First-principles data

[r2SCAN meta-GGA] Fe6LiGe4 [R-3m, #166], (10-11)-oriented surface, top layer half a plane of Li, then FeGe: work function = 4.18 eV
[r2SCAN with HSE06 band edges] NZP-type rubidium zirconium phosphate, Cl substituting for O (Cl_O), 36f position, fractional coordinates 0.05, 0.21, 0.2, synthesis conditions most favouring the defect: formation energy with Fermi level at valence band top (charge +1) = -1.90 eV, formation energy with Fermi level at valence band top (charge 0) = 2.82 eV, formation energy with Fermi level at valence band top (charge -1) = 6.46 eV
[r2SCAN meta-GGA] TixHf1−xSi (x = 0.25) [Pnma, #62], random-alloy phase: mean nearest neighbour distances (Ti–Si) = 2.69 Å, mean nearest neighbour distances (Hf–Si) = 2.73 Å
[CCSD(T) embedded in RPA+] lithium tantalate, Ni_i migration, rhombohedral, neutral charge state (remark: this method missed its lab check): migration barrier (within the (0 0 1) plane) = 0.68 eV
[HSE06 hybrid DFT] O1-nickel dioxide [P-3m1, #164], C substituting for O (C_O) (remark: further charges may be stable): transition level above valence band (0/-1) = 1.60 eV, transition level below conduction band (0/-1) = 0.89 eV
[r2SCAN meta-GGA] InCo2Ho [Pmma, #51], (100)-oriented surface, top layer Co, then HoCoIn: work function = 4.05 eV
[r2SCAN with HSE06 band edges] silver zinc phosphate [P2_1, #4], Mn substituting for Zn (Mn_Zn), position 2a, x/a = 0.06, y/b = 0.69, z/c = 0.67 (remark: further charges may be stable): zero phonon line (electron capture at charge +1) = 2.74 eV, relaxation energy (electron capture at charge +1) = 1.20 eV, mean phonon energy (electron capture at charge +1) = 78 meV, classical barrier to nonradiative capture (electron capture at charge +1) = 0.49 eV, emission peak if radiative (electron capture at charge +1) = 1.54 eV, emission width at 300 K (electron capture at charge +1) = 0.76 eV
[r2SCAN meta-GGA] B2 FeCo [Pm-3m], (111) surface, ending in half a plane of Fe over Co: surface energy = 3.10 J/m2
[r2SCAN with HSE06 band edges] Li5TaO5 [C2/m], F on O's site, site 4i at 0.16 0 0.82, in the growth that favours it most (remark: further charges may be stable): formation energy with Fermi level in mid gap = -0.75 eV
[r2SCAN meta-GGA] chalcopyrite zinc germanium phosphide [I-42d, #122], (001)-oriented surface, top layer half a plane of P, then ZnGe, from the bulk band edges: electron affinity = 4.12 eV [experimental value: ZnGeP2 (I-42d): electron affinity = 3.5 eV]
[r2SCAN meta-GGA] NiPd3Si4 [P21/m], dilute S solute (remark: it replaces Si; with a chemical potential of 0.0 eV for the replaced atom): heat of solution from its element = 0.89 eV
[r2SCAN meta-GGA] aluminum nitride, complex formed by a N-site vacancy and O substituting for N (V_N–O_N) (remark: O_N–v_N(+4) may not be converged): binding energy (positive if they attract) (O_N(+1) + v_N(+3) → O_N–v_N(+4)) = -1.35 eV
[r2SCAN with HSE06 band edges] MgO [Fm-3m], interstitial Mg, in the growth that favours it most (remark: further charges may be stable): formation energy with Fermi level at valence band top (charge +2) = -0.87 eV
[r2SCAN+rVV10 with HSE06 band edges] AlCuP2Se6 [R3, #146], As substituting for Se (As_Se), 9b lattice site, (x, y, z) = (0.03, 0.65, 0.98), growth limit where this defect forms most easily: formation energy with Fermi level in mid gap = 1.11 eV
[r2SCAN meta-GGA] RuRh4Al5 [P4/mmm], (001) surface, ending in half a plane of Al over Rh, Al and Rh: tensile surface stress averaged over directions = 2.4 N/m
[HSE06 hybrid DFT] sodium hexachloroniobate [P2_1/c, #14]: computed layer band gap = 3.46 eV
[r2SCAN with HSE06 band edges] SnAlSbO6 [P-31c, #163], Al-on-Sn antisite defect (Al_Sn), Δμ at the growth limit of lowest defect ΔHf (remark: further charges may be stable): formation energy with Fermi level in mid gap = 2.03 eV
[r2SCAN meta-GGA] Ba3Ta2.5Nb2.5O15 [P4/mbm, #127], random-alloy phase: volume = 13.8 Å³/atom
[r2SCAN meta-GGA] V4CaO10 [Aem2, #39]: volume = 12.8 Å³/atom
[r2SCAN meta-GGA] LaRuBN [P4/nmm], (110) surface, ending in half a plane of Ru over LaBN: outer atoms move out from slab middle (Ru) = -0.23 Å
[HSE06 hybrid DFT] CoAgF5 [C2/c, #15], (110)-oriented surface, top layer half a plane of F, then F and 2 Ag, from the bulk band edges: ionization potential = 9.79 eV
[r2SCAN with HSE06 band edges] Sr3GeO5 [P4/ncc], Al on Ge's site (remark: further charges may be stable): transition level above valence band (0/-1) = 1.07 eV, transition level below conduction band (0/-1) = 3.55 eV
[r2SCAN+rVV10 with HSE06 band edges] BaSb2Se4 [P2_1/c, #14], interstitial H (H_i): transition level above valence band (+1/-1) = 1.00 eV, transition level below conduction band (+1/-1) = 0.65 eV
[HSE06 hybrid DFT] Sc3YSe6 [P2_1/m, #11], Zr substituting for Sc (Zr_Sc), 2e site (0.71, 0.25, 0.98): transition level above valence band (+1/0) = 1.14 eV, transition level below conduction band (+1/0) = 0.03 eV